First-principles data

We ran ωB97M-V//r2SCAN+rVV10 on the ligand transfer F* + BI3 → I* + BFI2, which hands I to a top Si atom (originally bonded to 3 O and 1 F) on α-cristobalite SiO2(101) with an F coverage of 4.9 nm⁻² (1.63 nm² cell) (remark: not checked against measurements) and found that its E_ads of the reactant prior to reaction (more negative = stronger binding) is -0.46 eV, its reaction energy ΔE = E(separated products) − E(separated reactants) is -0.11 eV, its ΔE_rxn (separated reactants → adsorbed products, before desorption) is -0.55 eV and its energy change on desorption of the gaseous product is 0.43 eV.
When the etch step (*Si)GeBr3 + Br2(g) → *SiBr + GeBr4(g) (Br2 breaking the last Ge-Si back bond) on H/Si(111) at a coverage of one H on every top-layer Si atom (1.15 nm² cell) is calculated with RPBE//r2SCAN+rVV10 (remark: not checked against measurements), the E_ads = E(surface + reactant) − E(surface) − E(reactant) is 0.14 eV and the reaction energy ΔEr (free reactants → free products) is -2.20 eV.